Computed values

compound & symmetry & theory & energy of mixing from Ge3N4 and Si3N4 in the P63/m structure [meV/atom] \\
\hline
monoclinic SiGe$_2$N$_4$ & #11 & PBE & 9.066 \\